Pt2CuLi (Pmmm) by DFT-PBEsol → phonon-limited resistivity at 300 K 11.5 μΩ cm
hexagonal Ni2GaSb (P-6m2), same cell size and shape as Ni2SnSb by DFT-r2SCAN → phonon-limited resistivity at 300 K 11.2 μΩ cm
Hf2MoCu (P4/mmm) by DFT-PBEsol → phonon-limited resistivity at 300 K 24.0 μΩ cm
hexagonal Ta4GaC2As (P-6m2), same cell size and shape as Ta4SnC2As by DFT-r2SCAN → phonon-limited resistivity at 300 K 24.0 μΩ cm
cubic Ta3Ru (Fm-3m) by DFT-PBEsol → phonon-limited resistivity at 300 K 8.5 μΩ cm
tetragonal Mg3AuAg2 (P4/mmm) by DFT-r2SCAN → phonon-limited resistivity at 300 K 5.1 μΩ cm
cubic SrAg5 (F-43m), same cell size and shape as LaAg5 by DFT-r2SCAN → phonon-limited resistivity at 300 K 17.9 μΩ cm
tetragonal Cu3Al (I4/mmm) by DFT-PBEsol → phonon-limited resistivity at 300 K 4.5 μΩ cm
BaIrRhC2 (I-4m2) by DFT-r2SCAN → phonon-limited resistivity at 300 K 32.0 μΩ cm
trigonal Ta3Nb2CN4 (P3m1) by DFT-r2SCAN → phonon-limited resistivity at 300 K 25.2 μΩ cm
V4AuSnC2 (P-6m2) by DFT-PBEsol → phonon-limited resistivity at 300 K 40.9 μΩ cm
orthorhombic Hf3NbC4 (Cmmm) by DFT-PBEsol → phonon-limited resistivity at 300 K 15.2 μΩ cm